- Na2Ge3P3 (C2/m): r2SCAN 11 component of the elastic stiffness tensor in Voigt notation 45.8 GPa, 12 component of the elastic stiffness tensor in Voigt notation 15.0 GPa, 13 component of the elastic stiffness tensor in Voigt notation 21.7 GPa, 22 component of the elastic stiffness tensor in Voigt notation 136 GPa, 23 component of the elastic stiffness tensor in Voigt notation 15.3 GPa, 33 component of the elastic stiffness tensor in Voigt notation 55.9 GPa